Computed values

amorphous oxide of Ga and Zn in the atomic ratio 5:1, Ga atom (bonded to 4 O; 3.97 Å from the defect) at an O vacancy (charge +2; the missing O was bonded to 2 Ga and 1 Zn; nearest metals Zn at 2.1 Å, Ga at 2.4 Å, Ga at 2.6 Å, Ga at 2.9 Å and Ga at 3.2 Å)
functional: r²SCAN
remark: such values missed their lab check; a learned potential made the glass
quadrupole coupling C_Q of ⁷¹Ga: -21.4 MHz
field-gradient asymmetry η: 0.46